{"compound": "(0001)-oriented rhombohedral K₄Zn₇Sn₆Sb₁₀ surface", "space_group": "No. 161", "method": "r2SCAN meta-GGA", "specific surface energy [J m⁻²]": 0.41}
{"compound": "(100)-oriented tetragonal Be₂SiAs₂Te surface", "space_group": "No. 119", "method": "r2SCAN+rVV10", "specific surface energy [J m⁻²]": 0.97}
{"compound": "trigonal Cu₂ZnAl", "space_group": "No. 164", "method": "GGA-PBEsol", "density ρ [g/cc]": 6.80, "D(E_F) [per eV per atom]": 0.23}
{"compound": "orthorhombic trititanium pentoxide (Ti₃O₅)", "space_group": "No. 63", "method": "r2SCAN meta-GGA", "bandwidth of hyperbolic dispersion [eV]": 0.22, "chroma C*": 23, "L*": 36, "redness (a*)": 20, "b* (yellowness/blueness)": -10, "smallest principal value of ħω_p [eV]": 0.77}
{"compound": "rhombohedral Mg₃₁NiO₃₂", "space_group": "No. 166", "method": "r2SCAN+U", "B_0 [GPa]": 168}
{"compound": "tetragonal ZnBeTe₂", "space_group": "No. 115", "system": "temperature: 300", "method": "Boltzmann equation in r2SCAN", "κ_l,avg (300 K, phonon BTE, r2SCAN) [W/mK]": 20.10, "smallest principal value of the lattice thermal conductivity tensor at 300 K from the Boltzmann transport equation with r²SCAN [W/mK]": 17.70, "ratio of maximum to minimum directional lattice thermal conductivity at 300 K from the Boltzmann transport equation with the r2SCAN functional": 1.20, "average frequency-normalised phonon linewidth at 300 K (Boltzmann transport, r2SCAN) [%]": 0.52, "Wigner coherence term as a fraction of the total lattice thermal conductivity at 300 K (r2SCAN, Boltzmann transport) [%]": 0.20}
{"compound": "orthorhombic Mg₂OS", "space_group": "No. 59", "method": "HSE06 hybrid DFT", "κ_L along a at 300 K (HSE06, BTE) [W/mK]": 7.52, "BTE-calculated LTC along the b axis at 300 K using HSE06 [W/mK]": 11.13, "κ_L along c at 300 K (HSE06, phonon BTE) [W/mK]": 5.87, "phonon mean free path at 50% cumulative lattice thermal conductivity at 300 K (BTE, HSE06) [nm]": 10.1, "HSE06-BTE average κ_lat at 300 K with no isotope scattering [W/mK]": 8.39, "four-phonon scattering fraction for heat-carrying phonons at 300 K (BTE, HSE06) [%]": 13.6}
{"compound": "CaHf6TiCo6PtSb7As", "space_group": "R3m", "method": "HSE06 hybrid DFT", "calculated band gap [eV]": 0.46}
{"compound": "AgCuHgGeTe4", "space_group": "I-4", "system": "(114) surface", "method": "r2SCAN meta-GGA", "specific surface energy [J m⁻²]": 0.34}
{"compound": "monoclinic Ti₂V₄C₅", "space_group": "No. 12", "method": "r2SCAN meta-GGA", "density ρ [g/cc]": 5.38, "E_compound − E_competing phases [meV per atom]": -15, "cohesive energy per atom [eV/atom]": 6.80, "D(E_F) [per eV per atom]": 0.27}
{"compound": "hexagonal Ho₅Al₄", "space_group": "No. 193", "method": "r2SCAN, quasi-harmonic to first order", "average linear CTE at 300 K (r2SCAN) [ppm/°C]": 12.9, "mean α_L (r²SCAN, 300–1000 K) [ppm/°C]": 13.4, "r2SCAN Grüneisen parameter γ at 300 K": 1.39, "isochoric temperature derivative of pressure at 300 K from r2SCAN [MPa/K]": 2.28}
{"compound": "Sn2SbS2I3", "space_group": "Cmc21", "method": "HSE06+D3", "net magnetic moment μ [Bohr magnetons per atom]": 0.00}
{"compound": "NaMoO3", "space_group": "P-1", "method": "r2SCAN meta-GGA", "remark": "the magnetic order is undecided", "maximum local magnetic moment [μB]": 0.48, "saturation magnetization [T]": 0.18, "energy advantage of parallel spin alignment over the best alternative arrangement [meV per magnetic atom]": 1}
{"compound": "monoclinic IrSiSe", "space_group": "No. 14", "method": "r2SCAN meta-GGA", "modulus of rigidity [GPa]": 95, "E [GPa]": 238}
{"compound": "monoclinic Lu₅YN₆", "space_group": "No. 12", "method": "r2SCAN meta-GGA", "density ρ [g/cc]": 10.73, "E_compound − E_competing phases [meV per atom]": 6, "cohesive energy per atom [eV/atom]": 6.59}
{"compound": "orthorhombic CdZnSb₂", "space_group": "No. 29", "method": "r2SCAN meta-GGA", "atomic volume [Å³ per atom]": 26.8}